Ta<sub>2</sub>VMn (#123)
functional: r²SCAN
net moment: 0.00 μB/atom

C<sub>13</sub>H<sub>14</sub>Cl<sub>2</sub>CoN<sub>2</sub> (#44)
functional: r²SCAN+rVV10
net moment: 0.00 μB/atom

C<sub>20</sub>H<sub>18</sub>N<sub>4</sub>NiO<sub>6</sub> (#2)
functional: r²SCAN+rVV10
net moment: 0.04 μB/atom

Hf<sub>2</sub>VRh (#123)
functional: r²SCAN
net moment: 0.00 μB/atom

Sc<sub>3</sub>AsS (#62)
functional: r²SCAN
net moment: 0.00 μB/atom

K<sub>3</sub>CeU<sub>2</sub>Se<sub>6</sub> (#12)
functional: r²SCAN+rVV10
net moment: 0.58 μB/atom

Ni<sub>3</sub>VSe<sub>4</sub> (#215)
functional: r²SCAN
net moment: 0.36 μB/atom

Sr<sub>4</sub>NiRu<sub>3</sub>O<sub>12</sub> (#229)
functional: r²SCAN+U
net moment: 0.00 μB/atom

EuP5O14 (P21/c, monoclinic)
functional: r²SCAN
net moment: 0.30 μB/atom

Hf<sub>2</sub>Co<sub>3</sub>CuAl<sub>2</sub> (#156)
functional: r²SCAN
net moment: 0.00 μB/atom

Ba<sub>6</sub>Sr<sub>2</sub>Pt (#225)
functional: r²SCAN
net moment: 0.09 μB/atom

Ti3Pd6Sn (P-1)
functional: r²SCAN
net moment: 0.00 μB/atom